Simulation summary

| compound | space group | theory | result |
|---|---|---|---|
| Sc5GeSe5 | C2/m | phonons alone in r2SCAN, at 300 K | electron MFP at 300 K (r²SCAN, incl. SOC correction if any) 12.2 nm; resistivity due to phonon scattering at 300 K, calculated with the r2SCAN functional and any correction for spin-orbit interaction 28.40 micro-ohm cm |
| calcium aluminum silicide Ca2AlSi3 | Imm2 | phonons alone in r2SCAN, at 300 K | electron MFP at 300 K (r²SCAN, incl. SOC correction if any) 6.1 nm; intrinsic (phonon-limited) resistivity ρ at 300 K 37.19 micro-ohm cm |
| ErB2C2 | P4/mbm | phonons alone in r2SCAN, at 300 K | electron MFP at 300 K (r²SCAN, incl. SOC correction if any) 9.6 nm; resistivity due to phonon scattering at 300 K, calculated with the r2SCAN functional and any correction for spin-orbit interaction 17.42 micro-ohm cm |
| hafnium copper germanide Hf3Cu4Ge2 | P-62m | the Boltzmann equation for a metal (on r2SCAN's electron-phonon coupling, with PBEsol's spin-orbit correction) | electron MFP at 300 K (r²SCAN, incl. SOC correction if any) 5.3 nm; resistivity due to phonon scattering at 300 K, calculated with the r2SCAN functional and any correction for spin-orbit interaction 63.31 micro-ohm cm; r2SCAN resistivity of a square wire of width 8 nm at 300 K, including any spin-orbit correction 86.7 micro-ohm cm; electron transport relaxation time τtr at 300 K (Drude model, r2SCAN, incl. any SOC correction) 13.7 fs; ρ_max/ρ_min over crystal directions 1.03; intrinsic (phonon-limited) resistivity along the easy transport direction at 300 K 62.19 micro-ohm cm |
| B20-type RhGe | - | phonons alone in r2SCAN, at 300 K | electron MFP at 300 K (r²SCAN, incl. SOC correction if any) 12.2 nm; resistivity due to phonon scattering at 300 K, calculated with the r2SCAN functional and any correction for spin-orbit interaction 56.57 micro-ohm cm |
| intermetallic ThPd5Ag2 | I4/mmm | the Boltzmann equation for a metal (on r2SCAN's electron-phonon coupling, with PBEsol's spin-orbit correction) | electron MFP at 300 K (r²SCAN, incl. SOC correction if any) 34.1 nm; resistivity due to phonon scattering at 300 K, calculated with the r2SCAN functional and any correction for spin-orbit interaction 16.00 micro-ohm cm; r2SCAN resistivity of a square wire of width 8 nm at 300 K, including any spin-orbit correction 28.3 micro-ohm cm; τ_Drude(300 K) 38.6 fs; resistivity anisotropy ρ_max/ρ_min (r2SCAN, with any spin-orbit correction) 2.39; electrical resistivity due to phonon scattering at 300 K in the direction of highest conductivity (r²SCAN plus any spin-orbit coupling correction) 9.79 micro-ohm cm |
| intermetallic SrCaMg | P4/nmm | phonons alone in r2SCAN, at 300 K | electron MFP at 300 K (r²SCAN, incl. SOC correction if any) 9.9 nm; resistivity due to phonon scattering at 300 K, calculated with the r2SCAN functional and any correction for spin-orbit interaction 17.76 micro-ohm cm |
| Y2GaGe2 | Immm | phonons alone in r2SCAN, at 300 K | electron MFP at 300 K (r²SCAN, incl. SOC correction if any) 5.4 nm; resistivity due to phonon scattering at 300 K, calculated with the r2SCAN functional and any correction for spin-orbit interaction 33.52 micro-ohm cm |
| Sc5Ti3N8 | R-3m | phonons alone in r2SCAN, at 300 K | electron MFP at 300 K (r²SCAN, incl. SOC correction if any) 8.0 nm; intrinsic (phonon-limited) resistivity ρ at 300 K 15.90 micro-ohm cm |
| calcium platinum germanide CaPt3Ge | P4mm | the Boltzmann equation for a metal (on r2SCAN's electron-phonon coupling, with PBEsol's spin-orbit correction) | electron MFP at 300 K (r²SCAN, incl. SOC correction if any) 18.9 nm; intrinsic (phonon-limited) resistivity ρ at 300 K 12.13 micro-ohm cm; r2SCAN resistivity of a square wire of width 8 nm at 300 K, including any spin-orbit correction 23.4 micro-ohm cm; electron transport relaxation time τtr at 300 K (Drude model, r2SCAN, incl. any SOC correction) 23.6 fs; resistivity anisotropy ρ_max/ρ_min (r2SCAN, with any spin-orbit correction) 1.62; electrical resistivity due to phonon scattering at 300 K in the direction of highest conductivity (r²SCAN plus any spin-orbit coupling correction) 9.03 micro-ohm cm |
| yttrium copper gallium germanide Y2CuGaGe2 | Pmm2 | phonons alone in r2SCAN, at 300 K | electron MFP at 300 K (r²SCAN, incl. SOC correction if any) 5.3 nm; intrinsic (phonon-limited) resistivity ρ at 300 K 41.69 micro-ohm cm |
| Ti3SiN2 | P63/mmc | phonons alone in r2SCAN, at 300 K | electron MFP at 300 K (r²SCAN, incl. SOC correction if any) 3.5 nm; resistivity due to phonon scattering at 300 K, calculated with the r2SCAN functional and any correction for spin-orbit interaction 52.74 micro-ohm cm |
| intermetallic La7Ni3 | P63mc | phonons alone in r2SCAN, at 300 K | electron MFP at 300 K (r²SCAN, incl. SOC correction if any) 0.9 nm; intrinsic (phonon-limited) resistivity ρ at 300 K 382.58 micro-ohm cm |
| Cu5Ge | R32 | phonons alone in r2SCAN, at 300 K | electron MFP at 300 K (r²SCAN, incl. SOC correction if any) 12.9 nm; resistivity due to phonon scattering at 300 K, calculated with the r2SCAN functional and any correction for spin-orbit interaction 9.06 micro-ohm cm |
| Y2GeAs | Cmcm | phonons alone in r2SCAN, at 300 K | electron MFP at 300 K (r²SCAN, incl. SOC correction if any) 7.3 nm; resistivity due to phonon scattering at 300 K, calculated with the r2SCAN functional and any correction for spin-orbit interaction 56.49 micro-ohm cm |
| intermetallic ScZrNi2Sn2 | R3m | the Boltzmann equation for a metal (on r2SCAN's electron-phonon coupling, with PBEsol's spin-orbit correction) | electron MFP at 300 K (r²SCAN, incl. SOC correction if any) 5.1 nm; intrinsic (phonon-limited) resistivity ρ at 300 K 56.84 micro-ohm cm; r2SCAN resistivity of a square wire of width 8 nm at 300 K, including any spin-orbit correction 71.8 micro-ohm cm; electron transport relaxation time τtr at 300 K (Drude model, r2SCAN, incl. any SOC correction) 13.4 fs; resistivity anisotropy ρ_max/ρ_min (r2SCAN, with any spin-orbit correction) 1.59; electrical resistivity due to phonon scattering at 300 K in the direction of highest conductivity (r²SCAN plus any spin-orbit coupling correction) 49.84 micro-ohm cm |